## Sr3Ag4Au2 [C2/m]
DFT (r2SCAN) results
states at the Fermi level: 0.34 per eV per atom

## Y2MgZn4Ga3 [P-4m2]
DFT (r2SCAN) results
states at the Fermi level: 0.29 per eV per atom

## ZrTi2Pd8 [C2/m]
DFT (r2SCAN) results
states at the Fermi level: 0.57 per eV per atom

## Ta2V3Si [R-3m]
DFT (r2SCAN) results
states at the Fermi level: 0.85 per eV per atom

## Ni5RhTe12 [C2/m]
r2SCAN+rVV10 results
states at the Fermi level: 0.46 per eV per atom

## Mg2Pd6Ag [P42/mnm]
DFT (r2SCAN) results
states at the Fermi level: 0.38 per eV per atom

## Hf3CuN [Cmcm]
DFT (r2SCAN) results
states at the Fermi level: 0.60 per eV per atom

## Fe7Rh [Im-3m]
DFT (r2SCAN) results
states at the Fermi level: 0.75 per eV per atom